Computed values

BeHg3Se2Te2 (Pmm2, no. 25) by PBEsol (remark: doubtful: two programs disagree under PBEsol) -> optical extinction coefficient at a wavelength of 589 nm 1.178
Ni8AgAu3 (P-6m2), on the lattice of Ni8AgIn3 by r2SCAN -> DOS within ~0.4 eV of EF 1.180 states/eV per atom, spin polarization near EF -71.19 %, largest single-site spin moment (m_max) 0.807 Bohr magnetons
ordered Hg0.4Zn0.6S (R3m, no. 160) by PBEsol -> CBM effective mass 0.08 m_e
ordered In0.4Ga0.4Al0.2Sb (C2221, no. 20), (001) in-plane biaxial strain of -0.5% by PBEsol (remark: doubtful: the gap is so narrow that the bands may be crossed or inverted) -> computed smallest direct gap 0.081 eV
VNi7 (Fm-3m) by r2SCAN (remark: doubtful) -> DOS within ~0.2 eV of EF 0.948 states/eV per atom, spin polarization near EF -78.89 %, Hill shear modulus 101.0 GPa, E_VRH 262.3 GPa, elastic modulus C11 296.8 GPa, elastic modulus C12 177.8 GPa
ordered Al0.25Ga0.75Sb0.5As0.5 (R3m, no. 160) by AK13 -> directional harmonic mean hole mass ⟨1/mh*⟩⁻¹ 0.141 m_e
Ag2MnSiSSe3 (Cm, no. 8) by MACE-MPA-0 (machine-learned potential) -> average volume per atom 25 Å³/atom
Cs2ScAgBr6 (Fm-3m) by r2SCAN -> heat of formation -1.9 eV/atom
CaLa2MnO6 (R-3) by PBEsol -> largest single-site spin moment (m_max) 2.685 Bohr magnetons, spin-orbit-induced magnetic anisotropy energy (positive for an easy axis) 0.009 meV per atom, magnetocrystalline anisotropy energy density (positive for an easy axis) 0.108 MJ/m³, orbital moment m_orb of the most strongly magnetic element -0.023 Bohr magnetons
BaSrIrO4 (Cmcm) by WC -> computed bandgap energy 0.0 eV
AgAuGa2Se4 (I-4, no. 82) by r2SCAN -> average volume per atom 25 Å³/atom
SiGe3N4O2 (P1), +1.5% biaxial strain in the (001) plane by HSE06 -> computed smallest direct gap 4.829 eV, mean biaxial stress (tension positive) 3.666 GPa
SrSnTi2O6 (R3) by DD-r²SCANH -> computed smallest direct gap 3.755 eV
Nb4Mn (I4/m, no. 87) by r2SCAN -> DOS within ~0.2 eV of EF 0.868 states/eV per atom
InAlAs2 (P3m1) by r2SCAN -> average volume per atom 26 Å³/atom
Ag2PbSiSe2Te2 (C2) by HSEsol -> computed smallest direct gap 1.554 eV